Calculated properties

* Mo(321) (stepped surface) with Ti on one top-plane Mo site: rev-vdW-DF2 perpendicular height of titanium measured from the outermost atoms of the clean surface 0.09 angstrom, off-site displacement of Ti 0.09 angstrom, shortest Ti–Mo distance 2.62 angstrom, net charge on titanium (Bader partitioning) 0.79 e, Δr_max (host atoms) 0.03 angstrom
* substitutional Ti at the Ru site 4.3 Å below the Al-terminated RuAl(100) surface: rev-vdW-DF2 perpendicular height of titanium measured from the outermost atoms of the clean surface -4.24 angstrom, off-site displacement of Ti 0.06 angstrom, shortest Ti–Al distance 2.72 angstrom, shortest Ti–Ru distance 2.73 angstrom, net charge on titanium (Bader partitioning) 1.09 e, Δr_max (host atoms) 0.25 angstrom
* substitutional Ti at the Si site 2.6 Å below the Si-terminated (011) surface of MnP-type RhSi, c > a > b cell setting: rev-vdW-DF2 perpendicular height of titanium measured from the outermost atoms of the clean surface -2.30 angstrom, off-site displacement of Ti 0.27 angstrom, shortest Ti–Rh distance 2.36 angstrom, shortest Ti–Si distance 2.81 angstrom, net charge on titanium (Bader partitioning) 1.38 e, Δr_max (host atoms) 0.37 angstrom
* substitutional Ti at the Ni site 0.7 Å below the Si-terminated NiSi2(111) surface: rev-vdW-DF2 perpendicular height of titanium measured from the outermost atoms of the clean surface -0.25 angstrom, off-site displacement of Ti 0.47 angstrom, shortest Ti–Si distance 2.53 angstrom, net charge on titanium (Bader partitioning) 1.09 e, Δr_max (host atoms) 0.46 angstrom
* Ti in place of one Co atom 4.3 Å below the Co/Si-terminated CoSi(100) surface: rev-vdW-DF2 perpendicular height of titanium measured from the outermost atoms of the clean surface -4.26 angstrom, off-site displacement of Ti 0.08 angstrom, shortest Ti–Si distance 2.42 angstrom, shortest Ti–Co distance 2.60 angstrom, net charge on titanium (Bader partitioning) 1.13 e, Δr_max (host atoms) 0.24 angstrom
* Ti in place of one Nb atom 3.3 Å below the Si-terminated NbSi2(10-12) surface: rev-vdW-DF2 perpendicular height of titanium measured from the outermost atoms of the clean surface -3.29 angstrom, off-site displacement of Ti 0.01 angstrom, shortest Ti–Si distance 2.58 angstrom, net charge on titanium (Bader partitioning) 1.13 e, Δr_max (host atoms) 0.06 angstrom
* Ni/Si-terminated NiSi(111) with one Ni atom 1.7 Å below the surface replaced by Ti, c > a > b cell setting: rev-vdW-DF2 perpendicular height of titanium measured from the outermost atoms of the clean surface -1.12 angstrom, off-site displacement of Ti 0.67 angstrom, shortest Ti–Ni distance 2.47 angstrom, shortest Ti–Si distance 2.51 angstrom, net charge on titanium (Bader partitioning) 1.15 e, Δr_max (host atoms) 1.04 angstrom
* Ti in place of one Ir atom 0.3 Å below the Al/Ir-terminated IrAl(110) surface: rev-vdW-DF2 perpendicular height of titanium measured from the outermost atoms of the clean surface -0.11 angstrom, off-site displacement of Ti 0.14 angstrom, shortest Ti–Ir distance 2.65 angstrom, shortest Ti–Al distance 2.73 angstrom, net charge on titanium (Bader partitioning) 1.18 e, Δr_max (host atoms) 0.37 angstrom
* Ti in place of one Si atom 2.8 Å below the Si/Ti-terminated C54-TiSi2(131) surface, a < b < c setting: rev-vdW-DF2 perpendicular height of titanium measured from the outermost atoms of the clean surface -2.95 angstrom, off-site displacement of Ti 0.21 angstrom, shortest Ti–Si distance 2.60 angstrom, distance of the titanium atom from the nearest neighboring titanium atom 2.63 angstrom, net charge on titanium (Bader partitioning) 0.88 e, Δr_max (host atoms) 0.19 angstrom
* substitutional Ti at a site 2.3 Å below the Pt(111) surface: rev-vdW-DF2 perpendicular height of titanium measured from the outermost atoms of the clean surface -2.20 angstrom, off-site displacement of Ti 0.10 angstrom, shortest Ti–Pt distance 2.69 angstrom, net charge on titanium (Bader partitioning) 1.58 e, Δr_max (host atoms) 0.09 angstrom
* Ti in place of one Ni atom 3.4 Å below the ferromagnetic Ni(100) surface: rev-vdW-DF2 perpendicular height of titanium measured from the outermost atoms of the clean surface -3.43 angstrom, off-site displacement of Ti 0.01 angstrom, shortest Ti–Ni distance 2.47 angstrom, net charge on titanium (Bader partitioning) 1.27 e, change in the slab's magnetic moment -3.7 μB, Δr_max (host atoms) 0.07 angstrom
* substitutional titanium impurity on a host site 4.5 Å below the stepped (211) face of rhodium: rev-vdW-DF2 perpendicular height of titanium measured from the outermost atoms of the clean surface -4.55 angstrom, off-site displacement of Ti 0.01 angstrom, shortest Ti–Rh distance 2.66 angstrom, net charge on titanium (Bader partitioning) 1.38 e, Δr_max (host atoms) 0.04 angstrom
* Ti_Mo defect 1.1 Å beneath the Si-terminated surface of tetragonal MoSi2(112): rev-vdW-DF2 perpendicular height of titanium measured from the outermost atoms of the clean surface -1.02 angstrom, off-site displacement of Ti 0.13 angstrom, shortest Ti–Si distance 2.51 angstrom, net charge on titanium (Bader partitioning) 1.08 e, Δr_max (host atoms) 0.16 angstrom
* substitutional Ti at a top-layer Al site of the Al/Ni-terminated NiAl(110) surface: rev-vdW-DF2 perpendicular height of titanium measured from the outermost atoms of the clean surface 0.03 angstrom, off-site displacement of Ti 0.03 angstrom, shortest Ti–Ni distance 2.52 angstrom, shortest Ti–Al distance 2.89 angstrom, net charge on titanium (Bader partitioning) 1.19 e, Δr_max (host atoms) 0.07 angstrom
* titanium incorporated at one Si lattice site 6.1 Å beneath the CoSi2(111) surface (Si-terminated): rev-vdW-DF2 perpendicular height of titanium measured from the outermost atoms of the clean surface -6.08 angstrom, off-site displacement of Ti 0.01 angstrom, shortest Ti–Co distance 2.35 angstrom, shortest Ti–Si distance 2.70 angstrom, net charge on titanium (Bader partitioning) 1.24 e, Δr_max (host atoms) 0.13 angstrom
* substitutional Ti at the Pt site 1.0 Å below the Si-terminated PtSi(011) surface, c > a > b cell setting: rev-vdW-DF2 perpendicular height of titanium measured from the outermost atoms of the clean surface -0.54 angstrom, off-site displacement of Ti 0.44 angstrom, shortest Ti–Si distance 2.48 angstrom, shortest Ti–Pt distance 2.81 angstrom, net charge on titanium (Bader partitioning) 1.22 e, Δr_max (host atoms) 0.21 angstrom